DFT results

## sulvanite NbCu3Te4 in P-43m, cubic, interstitial H atom
the study of a defect (r2SCAN+rVV10, against HSE06's band edges) results
defect formation energy at mid-gap under the most favorable growth conditions: 1.80 eV
formation energy of H_i⁺ at the VBM: 1.21 eV

## AcYS3 in Pnma, orthorhombic, P atom occupying a S lattice site
the study of a defect (r2SCAN+rVV10, against HSE06's band edges) results
defect formation energy at mid-gap under the most favorable growth conditions: 1.24 eV
peak emission energy Eem: 0.53 eV
classical carrier capture barrier ΔEb: 0.06 eV

## NdLiSe2 in I4_1/amd, tetragonal, interstitial H atom
the study of a defect (r2SCAN+rVV10, against HSE06's band edges) results
defect formation energy at mid-gap under the most favorable growth conditions: 1.21 eV

## AgLiI2 in I4_1/amd, tetragonal, interstitial H atom
the study of a defect (r2SCAN+rVV10, against HSE06's band edges) results
defect formation energy at mid-gap under the most favorable growth conditions: 2.35 eV
H⁺ interstitial formation energy at the top of the valence band (chemical potential from H2 gas): 1.14 eV

## V2TaSbO10 in P2_1/c, monoclinic, interstitial H atom
the study of a defect (r2SCAN+rVV10, against HSE06's band edges, with one trapped carrier's self-interaction removed) results
defect formation energy at mid-gap under the most favorable growth conditions: -0.63 eV

## Cs2SiSe3 in C2/m, monoclinic, As atom occupying a Se lattice site
the study of a defect (r2SCAN+rVV10, against HSE06's band edges) results
defect formation energy at mid-gap under the most favorable growth conditions: 0.56 eV

## corundum-type Rh2O3, interstitial H atom
the study of a defect (r2SCAN, against HSE06's band edges) results
defect formation energy at mid-gap under the most favorable growth conditions: 1.95 eV
formation energy of H_i⁺ at the VBM: 0.27 eV

## AcCuSe2 in Pnma, interstitial H
the study of a defect (r2SCAN, against HSE06's band edges) results
defect formation energy at mid-gap under the most favorable growth conditions: 1.68 eV

## MgCaS2 in R-3m, rhombohedral, interstitial H atom
the study of a defect (r2SCAN, against HSE06's band edges) results
defect formation energy at mid-gap under the most favorable growth conditions: 2.06 eV

## Rb3Sb2Cl9 in P-3m1, trigonal, S atom occupying a Cl lattice site
the study of a defect (r2SCAN+rVV10, against HSE06's band edges) results
defect formation energy at mid-gap under the most favorable growth conditions: 0.07 eV

## BeCuBr3 in P222_1, orthorhombic, Se atom occupying a Br lattice site
the study of a defect (r2SCAN+rVV10, against HSE06's band edges) results
defect formation energy at mid-gap under the most favorable growth conditions: -0.05 eV
acceptor-related photoluminescence band maximum ħω_max: 1.66 eV
classical carrier capture barrier ΔEb: 3.92 eV

## YCuS2 in Pnma, P on S's site
the study of a defect (r2SCAN+rVV10, against HSE06's band edges) results
defect formation energy at mid-gap under the most favorable growth conditions: 1.11 eV